Computed values

Calculations on a (100)-oriented surface of LaCu2GaSn (P4/nmm) (8.7 Å thick) with r²SCAN yield a mean distance to the closest neighbouring atom of 2.650 Å, a height difference between the highest and lowest nuclei in the film of 7.370 Å and a minimum nearest-neighbour distance of 2.451 Å.
Calculations on Sn2Ge8SeS5Te4 (Amm2) with PET-MAD-S 1.6 (machine-learned potential) yield a Γ-point frequency of the computational cell's topmost phonon branch of 270.6 cm^-1.
With GGA-PBEsol, we obtain for a neutral vacant Nb site (Va(Nb)) (site 2 of 5) in TaNb5As3P3 (Imm2) (48 atoms per supercell, pure elements as reference) a defect formation energy of 4.35 eV.
With GGA-PBEsol, we obtain for Co2Ge (dicobalt germanide) (Pnma) a mean atomic volume of 11.1 A^3/atom.
With r²SCAN+rVV10, we obtain for a neutral Hf interstitial in Li2CaHfF8 (I-4) (24-atom cell, from the pure elements) a defect formation energy of 5.56 eV.
Calculations on a (11-20)-oriented surface of CsRbPtC2 (P3m1) (8.2 Å thick) with MACE-MPA-0 (machine-learned potential) yield a specific surface energy of 0.33 J/m^2.
With r²SCAN, we obtain for a (11-20)-oriented surface of InAlPSb (P3m1) (6.4 Å thick) a mean distance to the closest neighbouring atom of 2.461 Å, a height difference between the highest and lowest nuclei in the film of 4.896 Å and a minimum nearest-neighbour distance of 2.297 Å.
Calculations on Pd3Se4 (C2/m) with PET-OMAD-S (machine-learned potential) yield a formation energy of -0.33 eV atom⁻¹.
With GGA-PBEsol, we obtain for Rb2KNb3O9 (P3m1) a polycrystalline shear modulus in the Voigt-Reuss-Hill approximation of 36.39 GPa, an isotropic Young's modulus in the Voigt–Reuss–Hill (VRH) scheme of 98.58 GPa, a Γ-point frequency of the computational cell's topmost phonon branch of 849.9 cm^-1, a mixing energy relative to KNbO3 and RbNbO3 in the R3m structure of 1.660 meV/atom, a Poisson's ratio (Voigt–Reuss–Hill average) of 0.354 and a speed of sound (longitudinal, polycrystalline) of 5.520 km s⁻¹.
Calculations on a substitutional Si impurity at the Al site (Si(Al)) (site 1 of 3) in Ga2Al3N5 (R3m) (site fraction 1/21) with r²SCAN yield a lattice parameter a of 3.125 Å, a c lattice constant of 38.26 Å, a ⟨dNN⟩ (dopant site, 4-fold coordination) of 1.785 Å and a per-atom volume change ΔV/V0 of -0.200 %.
With HSE, we obtain for SrNiRuGe2 (F222) a computed VBM–CBM gap of 0.00 eV.
Calculations on TaMoRuPt (Pmmm) with HSE yield a computed VBM–CBM gap of 0.00 eV.
Calculations on a neutral Ge vacancy (site 2 of 7) in Ge7Si (P21/m) (64-atom cell, Ge-rich) with PET-OMat-S (machine-learned potential) yield a defect formation energy of 2.34 eV.
Calculations on Sc4Al4SO11 (P1) (pair in the close arrangement) with RS-DDH yield a computed largest eigenvalue gap in the neighborhood of the Fermi level of 5.480 eV and a computed electronic gap between occupied and empty levels of 5.480 eV.
Calculations on CaPd2Ag4 (I4/mmm) with optPBE-vdW yield a N(E) within ~0.4 eV of EF of 0.346 states/eV per atom.
With r²SCAN, we obtain for Ti9ZnIn2 (P4/mmm) a N(E) within ~0.4 eV of EF of 1.191 states/eV per atom.
With GGA-PBEsol, we obtain for a neutral Bi interstitial in Sr2BiF2 (I4/mmm) (25-atom cell) a N(E) within ~0.4 eV of EF of 0.158 states/eV per atom.
With HSE, we obtain for CaNi3Sb2 (C2/m) a N(E) within ~0.4 eV of EF of 0.468 states/eV per atom.
With r²SCAN+rVV10, we obtain for the (10-10) surface of Ru3Ir (P63/mmc) (9.3 Å film) a specific surface energy of 3.65 J/m^2.
With r²SCAN, we obtain for a neutral vacant K site (Va(K)) in KB3H8 (potassium octahydrotriborate) (Cmcm) (72 atoms per supercell, pure elements as reference) a defect formation energy of 5.60 eV.
With PET-OMat-S (machine-learned potential), we obtain for a neutral vacant Fe site (Va(Fe)) (site 2 of 2) in Fe2Pt (Pnma) (24-atom supercell, Pt-rich conditions) a defect formation energy of 1.28 eV.
Calculations on InGa5P2As4 (Cm) with r²SCAN yield a lattice parameter a of 14.89 Å, a b of 3.991 Å and a c lattice constant of 9.561 Å.
Calculations on a substitutional Ru impurity at the In site (Ru(In)) (site 1 of 4) in In8P7As (Pmmm) (site fraction 1/16) with r²SCAN yield a lattice parameter a of 3.870 Å, a b of 7.830 Å, a c lattice constant of 11.03 Å, a ⟨dNN⟩ (dopant site, 6-fold coordination) of 2.438 Å and a per-atom volume change ΔV/V0 of -0.547 %.
Calculations on a neutral vacant C site (Va(C)) (next to 2 Nb, 1 Ti and 3 W) in TiNb2WC2 (Pm) (24 atoms per supercell, pure elements as reference) with r²SCAN yield a defect formation energy of 2.74 eV.
Calculations on a substitutional vanadium impurity at the Ti site in Ti3Zn3N (Fd-3m) (site fraction 1/12) with r²SCAN yield a N(E) within ~0.4 eV of EF of 0.647 states/eV per atom.
With HISS, we obtain for the (010) surface of InAlS2 (Ima2) (18.0 Å film) a computed VBM–CBM gap of 2.01 eV.
Calculations on a neutral vacant Pd site (Va(Pd)) (site 2 of 2) in Nb12Pd3In (Pmmm) (32-atom supercell) with GGA-PBEsol yield a N(E) within ~0.4 eV of EF of 1.107 states/eV per atom.
With HSE, we obtain for the (010) surface of Cu5Sb (C2/m) (5.6 Å film) a computed VBM–CBM gap of 0.00 eV.
With EAM (force field), we obtain for the (100) surface of Fe7Ni3 (C2/m) (18.8 Å film) a specific surface energy of 1.80 J/m^2.
Calculations on Mn2Sn3O8 (C2/m) with r²SCAN yield a lattice parameter a of 10.28 Å, a b of 6.206 Å and a c lattice constant of 5.386 Å.
With GGA-PBEsol, we obtain for Sr2UCuAgS5 (Cm) a magnetic moment of 0.20 Bohr magnetons per atom.
With r²SCAN, we obtain for a (001)-oriented surface of TlCl (thallium chloride) (Fm-3m) (19.0 Å thick) a specific surface energy of 0.08 J/m^2.